Computed values

Co(acac)2 adsorbed on Co/Si-terminated CoSi(100) precovered with 6.4 Cl per nm², 1.56 nm² cell, acac: acetylacetonate
functional: rev-vdW-DF2
remark: this method missed its lab check on clean surfaces
surface binding energy of the adsorbate, E_b (negative if bound): -1.33 eV

zinc blende ZnSe, lithium–aluminum defect pair (LiZn–AlZn), charge 0, Cs symmetry, local vibrational mode: the highest of 6, mainly a stretch of Se-Li
functional: r2SCAN
isotope shift Δω of the harmonic mode frequency for the ⁶Li defect relative to the ⁷Li defect: 29.5 cm-1

gaseous AlMe(iBu), name: isobutyl(methyl)aluminium
functional: binary-encounter-Bethe (BEB) theory on G0W0 levels//ωB97X-D3(BJ)
remark: not checked against measurements
total EI cross section (8 eV): 0.202 Å²
total EI cross section (10 eV): 0.693 Å²
total EI cross section (12 eV): 1.42 Å²
total EI cross section (15 eV): 3.68 Å²
total EI cross section (20 eV): 8.23 Å²
total EI cross section (30 eV): 14.3 Å²

SiO2(101) (α-cristobalite, 4.9 single silanols/nm²), reaction O-Zr(NMe2)(OH)2* + H2O → O-Zr(OH)3* + HNMe2 (co-reactant's ligand exchange; following O-H* + Zr(NMe2)4 → O-Zr(NMe2)3* + HNMe2 and then O-Zr(NMe2)3* + H2O → O-Zr(NMe2)2(OH)* + HNMe2 and then O-Zr(NMe2)2(OH)* + H2O → O-Zr(NMe2)(OH)2* + HNMe2; the grafted Zr is bonded to one O and one OH of the surface), A_cell = 1.63 nm²
functional: r²SCAN+rVV10
E_HOMO (slab, vs. vacuum, before reaction): -5.46 eV
lowest unoccupied energy level of the starting slab with respect to vacuum: -1.36 eV
transition-state shift in the cell's outward dipole with respect to the surface before the reaction step: 0.10 e Å